First-principles data

At the CCSD(T)//ωB97X-D3(BJ) level, the gas-phase dissociative ionization e⁻ + SF5Br → SF5 + Br⁺ + 2 e⁻ (remark: not checked against measurements) shows a thermochemical threshold at 0 K of 13.58 eV.
At the RPBE ΔSCF on r2SCAN+rVV10 geometries level, a surface Ta atom (bonded to 10 Ta, and to O and 2 C of the adsorbate; 0.1 Å above the adsorbate-free surface's top heavy atom) beside intact adsorbed acetylacetone (enol) on pristine tantalum (110) substrate (surface coverage 0.81 nm⁻²) (remark: its lab check passed, but had no case like this) shows a Ta 4f7/2 core-level binding energy (CLBE, Fermi-level reference, aligned to one measured peak) of 22.31 eV and a Ta 4f7/2 chemical shift referenced to the substrate's own Ta 4f7/2 line of 0.74 eV.
At the binary-encounter-Bethe (BEB) theory on G0W0 levels//ωB97X-D3(BJ) level, gaseous ZrHCl2 (name: dichlorohydridozirconium) (remark: not checked against measurements) shows a total ionisation cross section σ_ion for 70 eV electrons of 12.2 Å², a total ionisation cross section σ_ion for 100 eV electrons of 11.6 Å², a total ionisation cross section σ_ion for 200 eV electrons of 8.87 Å², a total ionisation cross section σ_ion for 500 eV electrons of 5.06 Å² and a total ionisation cross section σ_ion for 1000 eV electrons of 3.03 Å².
At the rev-vdW-DF2 level, the elementary step SiH2I2* → SiH2I* + I* over Co/Si-terminated CoSi(100) with 20.5 Co adatoms per nm² (slab cell with a surface area of 1.17 nm²) (remark: this method missed its lab check on clean surfaces' barriers; an adsorbed state may be short-lived; it may split as it lands; further bonds break past the saddle) shows an ETS − EIS, with the adsorbed reactant as initial state of 0.07 eV.
According to LAK on r2SCAN geometries, an O atom (bonded to 3 In at 2.05 to 2.07 Å) in amorphous mixed oxide of indium, gallium and zinc in the atomic proportions 3:1:1 (no defects, quench #5) (remark: such values missed their lab check; a learned potential made the glass) has a ¹⁷O quadrupole coupling C_Q (eQV_zz/h) of 5.01 MHz.
At the r2SCAN molecular dynamics level, one impact of a neutral 25 eV Ar atom on F-exchanged α-quartz SiO2(0001) (9.7 geminal silanols per nm², 6.3 OH→F exchanges per nm²) (θ = 0°, impact parameters 0.42 Å to the topmost F and 1.70 Å to H 0.1 Å below the top, T = 0 K, depth z positive into the slab from the highest host atom, z < 0 above it) (remark: one trajectory, not a mean) shows a nearest-neighbor distance of the projectile at t = 1.2 fs of 3.25 Å, a nearest-neighbor distance of the projectile at t = 7.1 fs of 2.60 Å, a nearest-neighbor distance of the projectile at t = 13 fs of 1.99 Å, a nearest-neighbor distance of the projectile at t = 20.4 fs of 1.57 Å, a nearest-neighbor distance of the projectile at t = 34 fs of 1.96 Å and a nearest-neighbor distance of the projectile at t = 50.2 fs of 2.12 Å.
According to B3LYP-D4/C-PCM, the transition state in the aqueous cleavage of the Ga-O bond of Ga(OH)2(H2O)-OZn(OH)(H2O)2 (a cluster model of an oxide of In, Ga, Zn or Sn, such as IGZO or ITO) by H3PO4 (3 further explicit waters, etchant at 1 mol/L, direct path with no adduct; at this point: Ga-O forms, Ga-O breaks and H transfer) has a Ga-O bond distance (bond to the leaving group) of 2.036 Å, a magnitude of the imaginary vibrational frequency of 760 cm-1, a length of the forming Ga–O bond of 2.100 Å and a forming bond–leaving group bond angle of 80 °.
According to r2SCAN with semicore states, an O atom (bonded to 2 In, 1 Ga and 1 Zn at 1.83 to 2.62 Å) in amorphous In-Ga-Zn oxide (In:Ga:Zn = 4:1:1) (defect-free, quenched sample 7) (remark: such values missed their lab check; a learned potential made the glass; the sign means little, as η is near 1) has a ¹⁷O quadrupole coupling C_Q (eQV_zz/h) of -3.90 MHz.
At the RPBE on r2SCAN geometries level, vacancy-mediated migration of iron in hexagonal niobium disilicide [P6222] (substitutional on the Nb site, paired with V_Nb) (remark: the same calculation in r2SCAN missed its lab check; an upper bound) shows an extrinsic diffusion activation energy (fixed vacancy concentration) of 4.33 eV.
At the r2SCAN level, an H atom (neighbours Ga at 1.56 Å (which has 3 O), Zn at 2.21 Å (3 O); nearest O at 2.59 and 2.72 Å) at interstitial H (charge -1; as H on metal; nearest metals Ga at 1.6 Å, Zn at 2.2 Å, Zn at 2.6 Å, Ga at 3.1 Å and Ga at 3.2 Å) in amorphous mixed oxide of indium, gallium and zinc in the atomic proportions 1:2:1 (remark: such values missed their lab check, which had only other elements; a learned potential made the glass; usually not the lowest form at this charge; includes a lasting rearrangement of the glass) shows a ²H QCC (C_Q) of 0.073 MHz and a quadrupolar asymmetry parameter ηQ of 0.16.
According to r2SCAN, Ni migration by the vacancy mechanism in Os [P63/mmc] (on Os's site, paired with a vacancy of Os) has a Bader charge of Ni in the lowest-energy configuration of 0.13 e, a magnetic moment of Ni in the lowest-energy state of 0 μ_B, a ground-state relaxation volume of -6.6 Å3 and a minimum Ni-Os distance in the ground state of 2.66 Å.
At the r2SCAN with semicore states level, an O atom (bonded to 1 Ga and 2 Zn at 1.81 to 1.94 Å) in amorphous mixed oxide of indium, gallium and zinc in the atomic proportions 1:3:6 (no defects, quench #6) (remark: such values missed their lab check; a learned potential made the glass) shows a ¹⁷O quadrupole coupling C_Q (eQV_zz/h) of 4.04 MHz.